Simulation summary

Task: estimate the scalar-relativistic r²SCAN result for a two-atom system of uncharged H and Rb in free space (lowest state found, positive when the dipole vector (− to +) points toward Rb).
Answer: net electric dipole at a pair distance of 0.25 Å 1.04 D, net electric dipole at a pair distance of 0.3 Å 1.13 D, net electric dipole at a pair distance of 0.35 Å 1.37 D, net electric dipole at a pair distance of 0.4 Å 1.77 D, net electric dipole at a pair distance of 0.45 Å 2.28 D and net electric dipole at a pair distance of 0.5 Å 2.78 D

Task: estimate the RPBE//r²SCAN+rVV10 result for the reaction Ni* + 2 F* + CH4(g) → Ni vacancy + NiF(CH3)(g) + HF(g) at a top Ni atom (originally bonded to 5 F) on (110) NiF$_2$ surface (cell area 1.20 nm²) (remark: r2SCAN+rVV10 missed its lab check on which materials etch).
Answer: overall reaction energy, normalized per atom removed 3.96 eV

Q: What does r²SCAN molecular dynamics give for one impact of a neutral 14 eV Ar atom on (0001) face of graphite (target at 0 K, bombarded at 45° to the normal, line of incidence 1.90 and 1.47 Å from two C atoms in the top surface plane) (remark: not checked against measurements; one trajectory, not a mean)?
A: The final number of broken substrate bonds is 0.00.

Task: estimate the PBEsol result for rutile TiO2 with 1 Sn for Ti in 8 formula units ((110) film clamped to the lattice of SnO2, space group Cm, the ideal rutile cell's axes a ≤ b, single domain at 0 K and fixed strain) (remark: the same calculation in r2SCAN+rVV10 missed its lab check; a very soft mode makes the permittivity uncertain normal to the film; the cell is polar, so this may be a frozen ferroelectric's response; undoped rutile TiO2 comes out much too soft).
Answer: directionally averaged static relative permittivity ε$_r$ 100, static dielectric constant ε$_s$ normal to the film plane 169, a-axis static dielectric constant 106, static ε$_r$ along b 106 and total (ionic + electronic) dielectric constant in the c direction 88.4

Q: What does LDA give for polar orthorhombic (Pca21) Hf0.5Zr0.5O2 with Ca on 3.12% of the cation sites and compensating vacancies on 1.56% of the O sites ((001) film at -3% biaxial strain, one quasi-random Zr16Hf15CaO63 cell, uniform polarization reversal with the polar and spacer layers swapping roles) (remark: the same calculation in r2SCAN+rVV10 missed its lab check; real films switch at far lower fields)?
A: The E$_c$ (intrinsic, max. path slope, forward) is 11.1 MV/cm and the homogeneous-switching coercive field from the path's steepest slope, backward is 8.7 MV/cm.

Q: What does transition-state theory on HSE06-D3(BJ)//r²SCAN+rVV10 give for the reaction MoCl5 → MoCl4* + Cl* at a full inhibitor layer of methanethiol (bound by MeSH + OH* → CH3S* + H2O; 4.5 per nm²) on amorphous Al$_2$O$_3$ with 7.2 OH per 100 Å² of surface (in-plane cell area 1.11 nm², pressure of the gas 10 Pa) (remark: not checked against measurements; from a constrained structure, not a true saddle; in the adsorbed product the ligand only bridges to the surface; one patch of a glass that a learned potential made; the product can fall back, so it assumes a further step that takes 1 s; the slab has a lower form; with estimated vibrations)?
A: The lg(r$_{net}$ / s⁻¹) per site, competing pathways excluded, T = 250 °C is -14.3, the lg(r$_{net}$ / s⁻¹) per site, competing pathways excluded, T = 400 °C is -14.0 and the lg(r$_{net}$ / s⁻¹) per site, competing pathways excluded, T = 550 °C is -13.9.

Task: estimate the detailed balance with unit sticking on RPBE//rev-vdW-DF2 result for AlH2(CH3CH(CH3)O) adsorbed on Al-terminated γ-TiAl(110) (remark: the same calculation in rev-vdW-DF2 missed its lab check on binding energies; some starts fell apart, so it may be short-lived).
Answer: desorption rate constant at 200 °C, log10(k/s⁻¹) 2.0, desorption rate constant at 300 °C, log10(k/s⁻¹) 4.8 and desorption rate constant at 400 °C, log10(k/s⁻¹) 6.8

Q: What does ωB97M-V/C-PCM//B3LYP-D4 give for the breaking of the Si-O bond in a cluster model of SiO$_2$, Si(OSiH$_3$)$_2$(OH)-OH, on reaction with HF in the aqueous phase (3 additional explicit water molecules, 1 M etchant, associative mechanism) (remark: this method missed its lab check; the change with temperature is unreliable)?
A: The log10 of the per-bond transition state theory rate in s⁻¹ at 80 °C in 1 M etchant is 1.2.

Task: estimate the DD-r²SCAN result for Mg on Ga's site next to interstitial H in β-Ga2O3 (C2/m) (in its lowest form at each charge) (remark: not checked against measurements).
Answer: relaxation volume in charge state 0 4.4 Å³, slope of the defect formation energy versus biaxial strain in the (001) plane (tensile positive) for charge state 0 -100 meV/% and strain derivative of the defect formation energy under uniaxial tension along [100], charge state 0 -48 meV/%

Task: estimate the scalar-relativistic ωB97M-V result for an isolated pair of neutral Ga and Ir atoms (lowest electronic state found, spin-unrestricted) (remark: unlike r2SCAN's).
Answer: net unpaired electron count at an internuclear distance of 1.6 Å 0.00

Q: What does rev-vdW-DF2 give for a layer of surface-bound NH$_2$ on (010)-oriented NiSi with nickel–silicon termination (unit cell with b < a < c) (A = 1.16 nm²) (remark: the surface itself rearranges)?
A: The surface work function at 12.1 adsorbates/nm² is 2.58 eV and the average QTAIM (Bader) charge per adsorbate at 12.1 nm⁻² is -0.73 e.

Q: What does B3LYP-D4/C-PCM give for the fourth transition state in the aqueous cleavage of the Si-N bond of SiF3-NHSiH3 (a cluster model of silicon nitride) by HF2⁻ (3 further explicit waters, etchant at 1 mol/L, associative path; at this point: Si-N breaks and H transfer)?
A: The length of the Si–N bond to the leaving group is 3.197 Å and the magnitude of the imaginary vibrational frequency is 65 cm^-1.

Task: estimate the HSE06 ΔSCF on r²SCAN geometries result for an In atom (with a share of the trapped electrons; neighbours O at 2.07, 2.14 and 2.15 Å; nearest metal In at 2.87 Å; 1.81 Å from the defect) at an O vacancy (charge 0; the missing O was bonded to 4 In; nearest metals In at 1.8 Å, In at 2.2 Å, In at 2.3 Å, In at 2.4 Å and Ga at 3.6 Å) in a-In-Ga-O (cation ratio In:Ga = 3:1) (remark: not checked against measurements; a learned potential made the glass).
Answer: In 3d core-level shift (CLS) from the mean In binding energy in the pristine film -0.34 eV

Q: What does r²SCAN-D4//PBE0-D3(BJ) give for the gas-phase reaction ZrCl3(NHiPr) → ZrCl3(NH2) + propene (remark: not checked against measurements)?
A: The enthalpy of reaction at 298 K is 80.9 kJ/mol.

Task: estimate the DD-r²SCAN result for As at the Si position complexed with a H interstitial defect in α-quartz SiO$_2$ (minimum-energy configuration at every charge state) (remark: the pair may not be bound; not checked against measurements).
Answer: algebraically smallest eigenvalue of P$_{ij}$, the elastic dipole tensor, in the -2 charge state with E$_F$ at the valence-band edge (positive if the crystal expands) -7.3 eV, intermediate principal value of the elastic dipole tensor (positive = expansive) for charge state -2, Fermi level at the VBM 10.2 eV and highest elastic dipole principal value for the defect with charge -2, Fermi level at the top of the valence band (expansion positive) 17.8 eV

Q: What does HSE06 give for Pd at the W position in tungstenite (WS$_2$) (P6$_3$/mmc, hexagonal) (each chemical potential set to the energy per atom of the pure element) (remark: a hybrid suits this metal reservoir poorly; not checked against measurements)?
A: The defect formation enthalpy with the Fermi energy at midgap is 4.92 eV, the thermodynamically stable charge state at E$_F$ = E$_{VBM}$ + E$_g$/2 is -1 e, the energy of formation for net charge 0 with the electron chemical potential at the VBM is 5.06 eV, the energy of formation for net charge -1 with the electron chemical potential at the VBM is 5.71 eV and the energy of formation for net charge -2 with the electron chemical potential at the VBM is 7.14 eV.